Within PBEsol at r2SCAN's lattice, the N-Sc pair (N_O–Sc_Hf) in baddeleyite-type HfO₂ (charge +1, at a 3-fold site of O, C1 symmetry, local vibrational mode: the only one, mainly a stretch of O-N) (remark: its lab check passed, but had no case like this) is found to have a harmonic vibrational wavenumber of 987 cm⁻¹. A loss peak (mostly the bend of OH bonded to Si) in the infrared difference spectrum (after less before, reacting groups only, field normal to the surface, 20 cm-1 line width) of the step O-H* + Hf(NEtMe)4 → O-Hf(NEtMe)3* + HNEtMe on a-SiO₂ surface at a coverage of 4.1 OH/nm² (computational cell 1.5 nm² in area) was studied in r2SCAN+rVV10 (remark: such values missed their lab check in r2SCAN+rVV10; one small patch, and a learned potential made the glass; the product may have lower forms), where its ω_harm equals 1144 cm⁻¹. Within rev-vdW-DF2, the band of the antisymmetric Si-H stretch of SiH3 bonded to Si (2 modes per cell) at the reacting site after the step Si2H6(g) → SiH3* + SiH3* (at the two atoms of one dimer (bare Si and bare Ge)) on Si(001)-(2×1) surface terminated with hydrogen except at the reaction site (computational cell 2.4 nm² in area) (remark: the product may have lower forms) is found to have a mean harmonic wavenumber weighted by IR intensity of 2137 cm⁻¹. Within PBEsol, the band of the Ge-O stretch of O bonded to Ge and Hf (mixed with the Hf-O stretch of O bonded to Ge and Hf; motion of the slab's own bonds; the lower in wavenumber of 2 such; one mode per cell) at the reacting site after the step O-H* + Hf(NMe2)4 → O-Hf(NMe2)3* + HNMe2 on OH/H-terminated Ge(100)-(2×1) (one of each per dimer, all OH on the same side of the dimer row) (computational cell 1.3 nm² in area) (remark: the product may have lower forms) is found to have an ω_harm of 319 cm⁻¹. A H interstitial defect in zinc-blende GaAs (F4̄3m, No. 216) (charge -1, C3v symmetry, local vibrational mode: the highest of 2, mainly a stretch of Ga-H) was studied in PBEsol at r2SCAN's lattice, where its harmonic vibrational frequency (64-site supercell, single k-point) equals 1380 cm⁻¹. Within PBEsol at r2SCAN's lattice, the B-F pair (B_Ga–F_N) in wurtzite GaN (P6₃mc, No. 186) (charge +2, Cs symmetry, local vibrational mode: the 3rd highest of 9, mostly of atoms other than the defect's B and F) is found to have a harmonic vibrational wavenumber of 793 cm⁻¹. A H interstitial defect in β-Si₃N₄ (charge -1, Cs symmetry, local vibrational mode: the 2nd highest of 3) was studied in RPBE at r2SCAN's lattice, where its harmonic vibrational wavenumber equals 1745 cm⁻¹. Within HSE06 at r2SCAN's lattice, the P-C pair (P_C–Cᵢ) in 4H-SiC (4H polytype, charge -1, C1 symmetry, local vibrational mode: the highest of 2, an asymmetric C-C-Si stretch) is found to have a harmonic vibrational wavenumber of 1369 cm⁻¹. gaseous PH2I (name: iodophosphine) was studied in ωB97X-D3(BJ), where its ω_1 (harmonic, 6 modes in ascending order) equals 374 cm⁻¹, its ω_2 (harmonic, 6 modes in ascending order) equals 784 cm⁻¹, its ω_3 (harmonic, 6 modes in ascending order) equals 792 cm⁻¹, its ω_4 (harmonic, 6 modes in ascending order) equals 1132 cm⁻¹, its ω_5 (harmonic, 6 modes in ascending order) equals 2455 cm⁻¹ and its ω_6 (harmonic, 6 modes in ascending order) equals 2462 cm⁻¹. Within rev-vdW-DF2, the band of the antisymmetric Mo-F stretch of F bonded to Mo (mixed with the Mo-O stretch of OH bonded to Mo; bend of OH bonded to two Al; the higher in wavenumber of 2 such; one mode per cell) at the reacting site after the step O-MoF5* + H2O → O-MoF4(OH)* + HF (earlier: MoF6 binds at O-H and loses F as HF) on hydroxylated α-Al₂O₃(0001) slab bearing 15.3 bridging OH per square nanometer of surface (computational cell 1.4 nm² in area) (remark: such values missed their lab check in r2SCAN+rVV10; the product may have lower forms; less sure, as it couples to atoms that were held) is found to have an ω_harm of 651 cm⁻¹.